Computed values

rock salt Al0.75Sc0.25N with Mg on 2.08% of the cation sites and O on 2.08% of the anion sites, stress-free, one quasi-random Al35Sc12MgN47O cell / PBEsol (remark: the same calculation in r2SCAN+rVV10 missed its lab check) / E − E_wz: 67.9 meV per formula unit
the reaction Ir(acac)3* → Ir(CH3C(O)CC(CH3)O)(acac)2* + H* on Ir(111) precovered with 3.7 NH per nm², 1.61 nm² cell, acac: acetylacetonate / RPBE//rev-vdW-DF2 (remark: the layer rearranges into a higher form than its reference, and a lower one may exist; the search may have missed a lower arrangement of the layer; the reactant is unbound in this method, so this means little) / activation energy (E_a) relative to the adsorbed reactant state: 3.07 eV
β-silicon nitride (#176), point defect P_N, charge 0, on the N site with 3 Si at 1.73 to 1.74 Å, atom: Si with 3 N at 1.72 to 1.74 Å and 1 P at 2.10 Å, 2.1 Å from the defect / r2SCAN / ground-state partial charge on silicon from Bader analysis: 2.91 e / change in Si Bader charge relative to the perfect crystal: -0.17 e
gas-phase dissociative ionization e⁻ + SnCl4(PMe3) → SnCl3(PMe3) + Cl⁺ + 2 e⁻ / B2GP-PLYP-D3(BJ)//ωB97X-D3(BJ) (remark: not checked against measurements) / minimum energy thermochemically required for the reaction at 0 K: 16.20 eV